DFT results

With DD-PBE0, we obtain for H interstitial in 1:1:4 (In:Ga:Zn) amorphous In-Ga-Zn oxide (averaged over samples, E<sub>F</sub> at the CBM, relative to ½H<sub>2</sub>) (remark: a learned potential made the glass; the activation energy is too high, to judge by measurements) a formation energy of the most stable site plus percolation barrier for migration, charge +1 of 0.68 eV.

With transition-state theory on optB88-vdW//r2SCAN+rVV10, we obtain for bis(tert-butylimido)bis(dimethylamido)molybdenum adsorbed on a full inhibitor layer of acetylacetone (enol) (bound by Hacac → C5H7O2* + ½ H2; 3.3 per nm²) on clean Mo(110) (lateral cell area 1.54 nm², under 10 Pa of gas) (remark: not checked against measurements; with estimated vibrations) a log10(θ) at adsorption-desorption equilibrium for the intact molecule, 250 °C, reactions ignored of -7.2.

Calculations on gaseous CuCp(py) (name: (cyclopentadienyl)(pyridine)copper) with B2GP-PLYP-D3(BJ)//ωB97X-D3(BJ) (remark: not checked against measurements; the double hybrid and the other functionals disagree) yield a first vertical ionization energy of 7.49 eV and an adiabatic ionisation energy of 7.31 eV.

With PBEsol on r2SCAN+rVV10 geometries, we obtain for a shorted capacitor of polar (Pca21) Hf0.5Zr0.5O2 (001) between Mo(110) electrodes (8 cation planes thick, ordered alloy, bcc Mo strained to fit the film, abrupt single-domain model, polarization counted from cubic fluorite, with Ta in place of all the outermost cations and 1/2 O added for each outermost cation at its top interface, polarized away from the top interface) (remark: not checked against measurements) an electric field across the film thickness (negative when opposing the polarisation) of -2.9 MV/cm.

Calculations on a Ga atom (bonded to 4 O; 3.68 Å from the defect) at an O vacancy (charge +2; the missing O was bonded to 4 Zn; nearest metals Zn at 2.1 Å, Zn at 2.4 Å, Zn at 2.5 Å, Zn at 2.9 Å and Ga at 3.0 Å) in a-Ga-Zn-O (cation ratio Ga:Zn = 1:2) with r2SCAN meta-GGA (remark: not checked against measurements; a learned potential made the glass; includes a lasting rearrangement of the glass; without the cell's charged background, about 0.2 eV higher per unit of positive charge; with the core hole its sign may differ) yield an initial-state Ga 1s core-level binding energy shift relative to the Ga average in the defect-free film of 0.01 eV and a change in the atom's initial-state Ga 1s binding energy on introducing the defect of 0.61 eV.

With harmonic transition-state theory on r2SCAN+rVV10//rev-vdW-DF2, we obtain for the dissociation step *Ru(CO)<sub>3</sub> → *Ru(CO)<sub>2</sub> + *CO on the (0001) facet of Ru (remark: the same calculation in rev-vdW-DF2 missed its lab check on barriers; only an estimate, as no saddle converged) a log10(k<sub>f</sub>/s⁻¹) at 200 °C of 10.7, a log10(k<sub>f</sub>/s⁻¹) at 300 °C of 11.1, a log10(k<sub>f</sub>/s⁻¹) at 400 °C of 11.4 and a log10 of the backward rate constant in site⁻¹ s⁻¹ at 300 °C and unit coverages of 9.2.

With HSE06 ΔSCF on r2SCAN+rVV10 geometries, we obtain for a C atom (bonded to 4 F) of intact adsorbed CF4 on bare α-Al<sub>2</sub>O<sub>3</sub> (0001) substrate (adsorbate coverage of 0.73 per nm²) (remark: its lab check passed, but had no case like this; less sure, as electrons probably drifted into a level that the hole pulls down) a C 1s core-electron binding energy (CEBE) from the adsorbate-free substrate's vacuum level on a scale anchored to one measured line of 301.85 eV.

Calculations on the fcc-Ir(111)/bcc-Ta(110) (4 ML)/fcc-Ir(111) junction (stack listed bottom to top, 6:5:6 surface unit cells, maximum strain 0.9%, twist between close-packed rows of successive crystals 19° then 19°, leads twinned) with r2SCAN meta-GGA (remark: an idealized interface) yield a Bader charge per area on the lower Ir (positive = electron loss) of -6.7 e/nm², a Bader charge transfer per unit area, Ta (positive when the Ta donates electrons) of 13.4 e/nm² and an electrons lost per unit area by the upper Ir (Bader analysis, negative if gained) of -6.7 e/nm².

With ωB97M-V/SMD//B3LYP-D4, we obtain for the fourth transition state in the aqueous cleavage of the Si-N bond of Si(NH2)(OH)2-NH2 (a cluster model of silicon nitride) by OH⁻ (3 further explicit waters, etchant at 1 mol/L, associative path; at this point: H transfer) a Si(central)–N(leaving) Wiberg index of 0.54, an IAO atomic charge at the Si centre of 1.79 e and an IAO atomic charge on the departing N atom of -0.90 e.

With transition-state theory on rev-vdW-DF2//r2SCAN+rVV10, we obtain for RuO4 adsorbed on a full inhibitor layer of butylphosphonic acid (bound by BuPO3H2 + OH* → PC4H10O3* + H2O; 3.4 per nm²) on amorphous SiO<sub>2</sub> surface with an OH density of 4.1 nm⁻² (slab cell with a surface area of 1.45 nm²) (remark: not checked against measurements; one patch of a glass that a learned potential made; the slab has a lower form; with estimated vibrations) an Arrhenius activation energy of molecular desorption at 250 °C of 0.32 eV, a base-10 logarithm of the rate constant for desorption of the intact molecule in s⁻¹ at 150 °C of 11.6, a base-10 logarithm of the rate constant for desorption of the intact molecule in s⁻¹ at 250 °C of 12.3 and a base-10 logarithm of the rate constant for desorption of the intact molecule in s⁻¹ at 350 °C of 12.8.

Calculations on an O atom (bonded to 2 Ga and 2 Zn; 3.18 Å from the defect) at an O vacancy (charge 0; the missing O was bonded to 1 In and 2 Ga; nearest metals In at 1.4 Å, Ga at 2.0 Å, Ga at 2.5 Å, Zn at 3.5 Å and Ga at 3.5 Å) in a-InGaZnO (In:Ga:Zn = 2:3:1) with r2SCAN meta-GGA (remark: such values missed their lab check; a learned potential made the glass) yield an electric quadrupole coupling constant C_Q of the O-17 nucleus of -2.35 MHz and a η<sub>Q</sub> of 0.66.

Calculations on GaCl(OH)⁻(g) → Ga(OH)(g) + Cl⁻(g) with ωB97M-V//ωB97X-D3(BJ) (remark: not checked against measurements) yield a ΔE of dissociation at 0 K of 1.21 eV.